First-principles data

Compound	System	Theory	Remark	log10 of the surface reaction rate constant in s⁻¹, starting from the adsorbed state, at 300 °C	log10 of the surface reaction rate constant in s⁻¹, starting from the adsorbed state, at 400 °C
α-cristobalite SiO2(101) with 4.9 single silanols per nm²	reaction O-Fe(C5H5)* + H2S → O-Fe(SH)* + CpH (co-reactant's ligand exchange; following O-H* + FeCp2 → O-Fe(C5H5)* + CpH; the grafted Fe is bonded to one O and one OH of the surface), 1.63 nm² cell	transition-state theory on rev-vdW-DF2//r²SCAN+rVV10	r2SCAN+rVV10 missed its lab check on barriers; the products lie above the transition state	8.4	9.1